Calculated properties

orthorhombic AlNbO4 (space group P21212, no. 18), (010)-oriented surface, film thickness 9.9 Å by HSE06 → calculated band-gap energy 3.97 eV
FI2La, yttrium incorporated on the lanthanum sublattice in a sheet, 1 in every 9 substituted by PBEsol → substitutional energy 0.57 eV
tetragonal As4CaLi2Zr (space group P4mm, no. 99) by SCAN → electronic DOS in a window of about ±0.4 eV centered on the Fermi energy 0.247 states/eV per atom
trigonal CHf4N3 (space group P-3m1, no. 164) by r2SCAN+SOC → electronic DOS in a window of about ±0.2 eV centered on the Fermi energy 0.229 states/eV per atom
cubic AgInIrMg (space group F-43m, no. 216), (110)-oriented surface, film thickness 6.8 Å by PBEsol → work function Φ 4.41 eV
rhombohedral F6NiRh (space group R-3, no. 148), (10-10)-oriented surface, film thickness 5.7 Å by r2SCAN → mean nearest-neighbor separation 1.899 Å, film thickness (nucleus to nucleus) 6.733 Å, minimum interatomic distance 1.826 Å
TiZnGa (space group P63/mmc) by PET-MAD-S 1.6 (machine-learned potential) (remark: without LO-TO splitting) → highest phonon wavenumber at q = 0 (without LO–TO splitting) 257 cm^-1
trigonal IrNi2Sb6 (space group P-31m, no. 162), cobalt incorporated on the nickel sublattice, 1 in every 6 substituted by PBEsol → electronic DOS in a window of about ±0.4 eV centered on the Fermi energy 0.390 states/eV per atom